Computed values

* GeMn3Ti2 (space group P6_3/mmc), (11-20) face: r2SCAN vacuum work function 3.96 eV
* Zr3N (space group R-3c), (10-10) surface: r2SCAN vacuum work function 3.05 eV
* Hf2ReOs (space group Fm-3m), (111) surface: r2SCAN vacuum work function 4.03 eV
* CGaTi3 (space group Cmcm), (010) face: PBEsol vacuum work function 4.14 eV
* V6OsSi (space group Pm-3), (201) surface: r2SCAN vacuum work function 4.54 eV
* Ga2Sc3Zn (space group P-3m1), (10-10) face: r2SCAN vacuum work function 3.60 eV
* In5Bi3 (space group I4/mcm), (114) surface: r2SCAN+rVV10 vacuum work function 4.23 eV
* FeMnSn4 (space group I422), (112) face: r2SCAN vacuum work function 4.25 eV